Crystal & System & Functional & Remark & Result \\
\hline
the aqueous cleavage of the Si-H bond of Si(GeH3)2(OH)-H (a cluster model of SiGe) by water & 3 further explicit waters, in pure water, an alternative to the lowest path found, direct path with no adduct & ωB97M-V/C-PCM//B3LYP-D4 & this method missed its lab check & ΔG‡(25 °C, largest rise from reactants or any earlier minimum) 117.2 kJ/mol \\
Ge–Ge bond rupture on HF$_{2}$⁻ attack in aqueous medium (germanium represented by the cluster Ge(GeH$_{3}$)(OH)$_{2}$–GeH$_{3}$) & 3 additional explicit water molecules, 1 M etchant, associative mechanism & ωB97M-V/C-PCM//B3LYP-D4 & this method missed its lab check; a lower path may exist; ωB97M-V's barriers for Ge and SiGe are far above those from measured etch rates & ΔG‡(25 °C, largest rise from reactants or any earlier minimum) 128.5 kJ/mol; log10 of the Eyring rate constant per bond (s⁻¹) at 25 °C and 1 M etchant -9.7 \\
Ge–H bond-breaking reaction between HF and the Ge(GeH$_{3}$)$_{3}$–H cluster model of Ge in water & direct mechanism with no adduct intermediate, 3 additional explicit waters, etchant concentration 1 mol/L & r2SCAN-D4/SMD//B3LYP-D4 & this method missed its lab check; ωB97M-V's barriers for Ge and SiGe are far above those from measured etch rates & ΔG‡(25 °C, largest rise from reactants or any earlier minimum) 134.0 kJ/mol; log10 of the Eyring rate constant per bond (s⁻¹) at 25 °C and 1 M etchant -10.7 \\
aqueous-phase oxidation of the germanium–hydrogen bond of Ge(GeH$_{3}$)$_{2}$F-H, a cluster representing germanium, by peroxyacetic acid & 3 more waters included explicitly, 1 mol dm⁻³ etchant, oxidation proceeds stepwise & ωB97M-V/C-PCM//B3LYP-D4 & this method missed its lab check; B3LYP-D4 and ωB97M-V disagree, so the saddle may be misplaced; probably too high, as this functional overestimates saddles with a long O-O bond; ωB97M-V's barriers for Ge and SiGe are far above those from measured etch rates & ΔG‡(25 °C, largest rise from reactants or any earlier minimum) 130.9 kJ/mol; log10 of the Eyring rate constant per bond (s⁻¹) at 25 °C and 1 M etchant -10.1 \\
the aqueous cleavage of the Si-H bond of Si(GeH3)(OH)2-H (a cluster model of SiGe) by HF2⁻ & 3 further explicit waters, etchant at 1 mol/L, associative path & LC-ωPBE-D3(BJ)/SMD//B3LYP-D4 & this method missed its lab check & ΔG‡(25 °C, largest rise from reactants or any earlier minimum) 62.4 kJ/mol; log10 of the Eyring rate constant per bond (s⁻¹) at 25 °C and 1 M etchant 1.9 \\
water-induced In–O bond scission in aqueous InF$_{2}$(H$_{2}$O)-OIn(OH)$_{2}$(H$_{2}$O) (a molecular model of In$_{2}$O$_{3}$) & hydrolysis in pure water, 3 additional explicit water molecules & r2SCAN-D4/SMD//B3LYP-D4 & this method missed its lab check; the metal has fewer neighbors than in many solids, so may react far more easily than its film; the metal may hold too few waters; ωB97M-V's barriers on metals are below measured ones; forms with a further bridge, which can be much lower, were left out & ΔG‡(25 °C, largest rise from reactants or any earlier minimum) 47.2 kJ/mol; log10 of the reaction rate per bond in 1/s from the Eyring equation for pure water at 25 °C 4.5 \\
acid hydrolysis of the Si–O bond in the SiO$_{2}$ cluster model Si(OH)$_{3}$-OSiH$_{3}$ by aqueous H$_{3}$O⁺ & 1 further explicit water, etchant at 1 mol/L, associative path & LC-ωPBE-D3(BJ)/SMD//B3LYP-D4 & this method missed its lab check; with so few waters the separated reactants lie too high, so the etchant seems too reactive & ΔG‡(25 °C, largest rise from reactants or any earlier minimum) 78.2 kJ/mol; log10 of the Eyring rate constant per bond (s⁻¹) at 25 °C and 1 M etchant -0.9 \\
hydrolytic cleavage of Si–H by liquid water in the Si(GeH$_{3}$)(SiH$_{3}$)(OH)–H cluster representing SiGe & in pure water, 3 extra waters treated explicitly, associative pathway other than the most favorable one found & LC-ωPBE-D3(BJ)/SMD//B3LYP-D4 & this method missed its lab check; a structure keeps a stray imaginary mode & ΔG‡(25 °C, largest rise from reactants or any earlier minimum) 114.6 kJ/mol \\